Computed values

Q: What does revM06 give for monoclinic SrSbO3 in C2/m (using the SrBiO3 cell parameters)?
A: The calculated electronic band gap is 3.6 eV.

Task: estimate the HSE06 result for orthorhombic Sr3C in Cmme (at a pressure of 2 GPa).
Answer: calculated electronic band gap 0.0 eV

Task: estimate the HSE06+D3 result for tetragonal carbon dioxide in P42/mnm (at a pressure of 2 GPa).
Answer: calculated electronic band gap 8.4 eV

Q: What does PBEsol give for rhombohedral ordered GaAs0.4Sb0.6 in R3m (-0.75% isotropic strain within the (0001) plane)?
A: The calculated electronic band gap is 0.0 eV.

Q: What does r²SCAN give for tetragonal Zr2VAg in P4/mmm?
A: The calculated electronic band gap is 0.0 eV.

Task: estimate the r²SCAN result for tetragonal CrAu4 in I4/m (120° spiral magnetic order).
Answer: calculated electronic band gap 0.0 eV

Task: estimate the HSE06 result for orthorhombic SrYMg4Pt2 in Amm2 (uniaxial strain ε = +1% along [100]).
Answer: calculated electronic band gap 0.0 eV

Task: estimate the mBEEF result for hexagonal Sc3As2Se in P63/mmc (uniaxial strain ε = +1.5% along [0001]).
Answer: calculated electronic band gap 0.0 eV

Q: What does r²SCAN+D3(BJ) give for triclinic C10H6Br2AgCl4N2 in P-1 (at a pressure of 1 GPa)?
A: The calculated electronic band gap is 0.0 eV.

Q: What does PBEsol give for orthorhombic SrPd5Ge2 in Immm (at a pressure of 3 GPa)?
A: The calculated electronic band gap is 0.0 eV.

Task: estimate the evGW@r²SCAN result for C4H6N2Te2Ge in Pmmn (at 1 GPa).
Answer: calculated electronic band gap 5.4 eV

Task: estimate the BEEF-vdW result for tetragonal PdPt4Ni3 in I4/mmm.
Answer: calculated electronic band gap 0.0 eV